Task: estimate the r2SCAN+rVV10 result for Ga2SnTe3 (R3m).
Answer: E_f -0.33 eV/atom

Task: estimate the DFT (r2SCAN) result for lithium chromium titanate (Imma).
Answer: E_f -2.82 eV/atom

Task: estimate the DFT (PBE) result for Mg2MnCo3 (P63/mmc).
Answer: E_f 0.00 eV/atom

Q: What does DFT (r2SCAN) give for ScAsS (P4/nmm)?
A: The E_f is -1.51 eV/atom.

Q: What does r2SCAN+rVV10 give for vacancy-ordered double perovskite rubidium hexabromoplatinate?
A: The E_f is -1.19 eV/atom.

Task: estimate the DFT (r2SCAN) result for Er2RhPdH (P4/mmm).
Answer: E_f -0.86 eV/atom

Q: What does r2SCAN+rVV10 give for PbMgBr4 (C2/m)?
A: The E_f is -1.33 eV/atom.

Task: estimate the r2SCAN+U result for Sr3CoO5 (P63mc).
Answer: E_f -2.41 eV/atom